{"compound": "Pb2Cd2BeSe5", "space_group": "#8", "method": "DFT (r2SCAN)", "hole effective mass mh* harmonically averaged over directions [m0]": 0.401}
{"compound": "Li2Ba2BiSb", "space_group": "Imma", "system": "-1% biaxial strain in the (001) plane", "method": "DFT (r2SCAN)", "V/N [Å3/atom]": 31.6}
{"compound": "InB3P3As", "space_group": "#8", "system": "(001)-plane biaxial strain: -1%", "method": "DFT (PBEsol)", "V/N [Å3/atom]": 15.0}
{"compound": "Mn5Pt", "space_group": "#189", "system": "using the Mn5Ni cell parameters", "method": "hybrid DFT (HSE06)", "calculated band gap Eg [eV]": 0.00}
{"compound": "GeSSe", "system": "2D form", "method": "DFT (PBEsol)", "remark": "doubtful", "electron affinity [eV]": 6.15}
{"compound": "LiSr2AuO4", "space_group": "#123", "method": "WC", "electron effective mass [m0]": 1.02}
{"compound": "BaCuBiS3", "space_group": "#11", "system": "-0.75% uniaxial strain parallel to [010]", "method": "DFT (PBEsol)", "remark": "doubtful", "electron effective mass [m0]": 0.53}
{"compound": "Mg5ZnSe3Te3", "space_group": "#156", "method": "HLE17", "hole effective mass mh* harmonically averaged over directions [m0]": 0.576}
{"compound": "Y3GaO6", "space_group": "#36", "system": "+0.8% uniaxial strain parallel to [100]", "method": "DFT (r2SCAN)", "strain energy [meV atom⁻¹]": 0.523, "σ_uniaxial (tensile > 0) [GPa]": 1.781}
{"compound": "MnCu2Zn", "space_group": "#123", "system": "(001)-plane biaxial strain: -0.5%", "method": "MACE-MPA-0 (machine-learned potential)", "remark": "doubtful: it relaxed to a cell whose proportions differ from the given one's by over 8%", "strain energy [meV atom⁻¹]": 0.046, "direction-averaged in-plane stress σip (positive for tension) [GPa]": -0.115}
{"compound": "ZrIn6", "space_group": "#225", "method": "OFR2", "formation enthalpy [eV per atom]": -0.15}
{"compound": "Nb2NiAs", "space_group": "P21/m", "method": "PET-OMat-S (machine-learned potential)", "remark": "without LO-TO splitting", "maximum zone-center phonon frequency (no LO-TO splitting) [cm-1]": 297}
{"compound": "NpAsTe", "space_group": "P4/nmm", "system": "+3% uniaxial strain along [001], other dimensions held", "method": "DFT (PBEsol)", "DOS near EF (about ±0.2 eV) [states/eV per atom]": 2.615, "spin polarization around the Fermi energy [%]": 92.88, "maximum spin magnetic moment on a single atom [Bohr magnetons]": 3.446, "strain energy [meV atom⁻¹]": 6.443, "σ_uniaxial (tensile > 0) [GPa]": 2.832}
{"compound": "Rh3Cu2Ag2", "space_group": "#38", "method": "DFT (r2SCAN)", "calculated band gap Eg [eV]": 0.00}
{"compound": "BeMg7S6Se2", "space_group": "#156", "method": "hybrid DFT (HSE06)", "mass density [g/cm³]": 2.448, "nearest-neighbor distance averaged over all atoms [angstrom]": 2.400, "lattice parameter a [angstrom]": 3.981, "lattice parameter c [angstrom]": 26.16, "mean distance d_avg of the 4 nearest atoms from the Be site [angstrom]": 2.297}
{"compound": "PbBi2Te2Se2", "space_group": "P2/m", "system": "+3% uniaxial strain along [100], other dimensions held", "method": "revTPSS", "hole effective mass mh* harmonically averaged over directions [m0]": 0.351}
{"compound": "MgGeZnSe3", "space_group": "#156", "system": "external pressure of 0.5 GPa", "method": "hybrid DFT (HSE06)", "calculated smallest direct gap [eV]": 1.567}
{"compound": "WMo2ReS8", "system": "2D form, uniaxial Δa/a0 = -2%, with a the shortest lattice vector", "method": "GFN1-xTB (tight binding)", "DOS near EF (about ±0.2 eV) [states/eV per atom]": 0.360, "strain energy [meV atom⁻¹]": 3.720, "uniaxial stress (tension positive) [N/m]": -1.710}
{"compound": "CdSc2O4", "space_group": "P-42m", "method": "DFT (PBEsol)", "V/N [Å3/atom]": 16.4}
{"compound": "ordered Ge0.25Sn0.75S1.5Te0.5", "space_group": "#156", "method": "rev-vdW-DF2", "calculated band gap Eg [eV]": 0.00}
{"compound": "In3GaTeS3", "space_group": "Pm", "system": "-1% biaxial strain in the (001) plane", "method": "hybrid DFT (HSE06)", "calculated smallest direct gap [eV]": 1.920}
{"compound": "ordered MoOI0.5Cl3.5", "space_group": "#1", "method": "rev-vdW-DF2", "electron effective mass [m0]": 1.26}
{"compound": "CAl4I6O", "space_group": "#160", "method": "r2SCAN+D3(BJ)", "V/N [Å3/atom]": 35.2}
{"compound": "Sb2S2Te", "space_group": "#139", "method": "DFT (PBEsol)", "V/N [Å3/atom]": 24.6}
{"compound": "Zr2MnFeIr2Al2", "space_group": "#115", "method": "rVV10", "V/N [Å3/atom]": 15.4}
{"compound": "LiGaS2", "space_group": "I-42d", "method": "DFT (LDA)", "elastic constant C33 [GPa]": 69.78, "elastic constant C44 [GPa]": 34.36, "ν (Hill average)": 0.307, "speed of sound (longitudinal, polycrystalline) [km s⁻¹]": 5.118, "polycrystalline transverse sound velocity [km s⁻¹]": 2.701, "Debye temperature from elastic constants [K]": 335.5}
{"compound": "ZrCrSi4C6", "space_group": "#25", "system": "-3% uniaxial strain parallel to [001]", "method": "DFT (PBEsol)", "DOS near EF (about ±0.4 eV) [states/eV per atom]": 0.239, "spin polarization around the Fermi energy [%]": 8.92, "maximum spin magnetic moment on a single atom [Bohr magnetons]": 0.778, "strain energy [meV atom⁻¹]": 7.573, "σ_uniaxial (tensile > 0) [GPa]": -6.909}
{"compound": "SbTeSe4", "space_group": "#12", "system": "ordered R-3m structure", "method": "r2SCAN+D3(BJ)", "mass density [g/cm³]": 5.787, "nearest-neighbor distance averaged over all atoms [angstrom]": 2.793}
{"compound": "ordered Pd5Se0.5S3.5", "space_group": "#1", "method": "r2SCAN+rVV10", "calculated band gap Eg [eV]": 0.00}
{"compound": "MgHfN2", "space_group": "#156", "method": "SCAN+rVV10", "formation enthalpy [eV per atom]": -1.68}
{"compound": "hexagonal close-packed ruthenium", "method": "vdW-DF-cx", "DOS near EF (about ±0.2 eV) [states/eV per atom]": 0.801, "average Fermi velocity [10⁵ m/s]": 6.547}
{"compound": "MoIr2Co", "space_group": "Ama2", "system": "+2% uniaxial strain along [100]", "method": "DFT (r2SCAN)", "magnetization M [Bohr magnetons per atom]": 0.34}